r2SCAN+rVV10 gives LaPdBi2 (space group I4/mmm) a states at Fermi level with spin-orbit coupling of 0.50 per eV per atom.